First-principles data

According to HSE06@PBE, a (001)-oriented surface of Na₃SbS₄ (I-43m) (t_film = 10.7 Å) has an electron affinity χ of 3.81 eV.